First-principles data

A complex of a N atom occupying an O lattice site and an Y atom occupying a Hf lattice site in monoclinic HfO$_2$ (charge -1, spin 1/2, on the O site with 4 Hf at a mean 2.20 Å, about C1 symmetry, nucleus: O with 3 Hf at 2.13 to 2.19 Å and 1 Y at 2.24 Å, 2.73 Å from the atom with the most spin) was studied in HSE06 (remark: this charge is never the stable one), where its ¹⁷O HFC principal value A$_{ii}$ (lowest in magnitude) equals -2.77 MHz, its ¹⁷O principal hyperfine coupling constant (middle by magnitude) equals -3.00 MHz, its principal component of A(¹⁷O) with the largest absolute value equals -14.5 MHz and its core spin-polarisation contribution to A$_{iso}$(¹⁷O) equals 2.89 MHz.
Within HSE06, a complex of an O vacancy defect and an O vacancy defect in θ-Al$_2$O$_3$ (charge +1, spin 1/2, on the O site with 3 Al at a mean 1.83 Å and the O site with 3 Al at a mean 1.79 Å, about C1 symmetry, nucleus: O with 3 Al at 1.76 to 1.88 Å, 1.78 Å from the atom with the most spin) (remark: this charge is never the stable one) is found to have a ¹⁷O HFC principal value A$_{ii}$ (lowest in magnitude) of -8.02 MHz, a ¹⁷O principal hyperfine coupling constant (middle by magnitude) of -8.27 MHz, a principal component of A(¹⁷O) with the largest absolute value of -20.7 MHz and a core spin-polarisation contribution to A$_{iso}$(¹⁷O) of 3.03 MHz.